a single Pd adatom at a close-packed step of Ir(100) | transition-state theory on r2SCAN+rVV10 (remark: this method missed its lab check on barriers) | downhill hop rate across the step edge, per path, 25 °C: 1.2e-07 s⁻¹ | downhill hop rate across the step edge, per path, 100 °C: 0.00097 s⁻¹ | downhill hop rate across the step edge, per path, 250 °C: 27 s⁻¹ | downhill hop rate across the step edge, per path, 400 °C: 7900 s⁻¹
single Zn adatom at a type-A step edge (square microfacet) of Cu(111) | transition-state theory on r2SCAN+rVV10 (remark: this method missed its lab check on barriers) | downhill hop rate across the step edge, per path, 25 °C: 2.2e+07 s⁻¹ | downhill hop rate across the step edge, per path, 100 °C: 2.2e+08 s⁻¹ | downhill hop rate across the step edge, per path, 250 °C: 3.1e+09 s⁻¹ | downhill hop rate across the step edge, per path, 400 °C: 1.4e+10 s⁻¹